{"formula": "Al6Te3Se2S", "case": "sheet", "xc": "HSEsol", "remark": "doubtful: it includes the strain energy of another functional's geometry", "mixing enthalpy ΔH_mix with respect to Al2TeSe and Al2TeS in the same 2D structure [meV/atom]": -2.141}